Computed values

Calculations on Ag on Se's site in CuAsSe in Pbcn with the study of a defect in HSE06 (with r2SCAN's lattice and size correction) yield a defect's donor level by HSE06, below the conduction-band bottom of 0.09 eV, a defect's acceptor level by HSE06, above the valence-band top of 0.56 eV and a defect's deepest level by HSE06, from the nearer band edge of 0.09 eV.

Calculations on the Zr$_{5}$InPb$_{3}$ (11$\bar{2}$2) surface in P6$_{3}$/mcm with r2SCAN yield a surface energy of 1.32 J/m².

Calculations on the (110) surface of Li4Cu3Ni3Te2O16 in Cm with r2SCAN yield a surface energy of 0.78 J/m².

With r2SCAN, we obtain for a dilute Si impurity in TiV$_{2}$C$_{2}$ in Immm a heat of solution of Si on C's site of 2.95 eV, a heat of solution of Si on C's site at saturation of 4.25 eV and a change of volume by one atom of Si on C's site of 11.3 Å³.

Calculations on the V$_{4}$O$_{7}$ (120) surface in P$\bar{1}$ with r2SCAN yield a surface energy of 1.03 J/m².

With r2SCAN, we obtain for FeAlSi in Cmcm (no spin) a formation energy of -0.25 eV per atom.

With r2SCAN+rVV10, we obtain for LaNi$_{4}$Bi$_{12}$ in Im$\bar{3}$ a magnetic moment of 0.00 μB per atom.

With r2SCAN, we obtain for Sc$_{5}$SbTe$_{4}$ in I4/m a formation energy of -1.26 eV per atom.

With HSE06, we obtain for Zn3SeS2 in Cc a volume of 21.0 Å³ per atom.

With vdW-DF-cx, we obtain for rhombohedral Bi$_{2}$Te$_{3}$ a step in the vacuum level across a free layer of 0.00 eV.

With r2SCAN, we obtain for NdDyC$_{4}$ in C2/m a formation energy of -0.33 eV per atom.

With r2SCAN+rVV10, we obtain for LiIn2I3 in Pnma a density of 4.73 g/cm³, an energy above competing phases of 42 meV/atom and a cohesive energy of 2.64 eV/atom.

With r2SCAN+rVV10, we obtain for the InTe$_{2}$Se (100) surface in P2$_{1}$/m a work function of 5.18 eV.

With r2SCAN, with faces that a learned potential relaxed and DFT didn't, we obtain for BaScO$_{3}$ in Pm$\bar{3}$m a formation energy of a 5 nm particle, from slabs that a learned potential relaxed and DFT didn't of -2.999 eV per atom.

With r2SCAN+rVV10, we obtain for FeNb$_{4}$V$_{3}$Se$_{20}$ in Pm (remark: the magnetic order is undecided) a largest atomic moment of 3.28 μB, a magnetisation of 0.11 T, a size of the spin polarisation at Fermi level of 42 % and a lead of parallel spins over the best other order of -67 meV per magnetic atom.

With r2SCAN+U, we obtain for the MgGe$_{4}$V$_{2}$O$_{12}$ (011) surface in P1 an adsorption energy of NH3 on a metal or metalloid ion of -1.06 eV.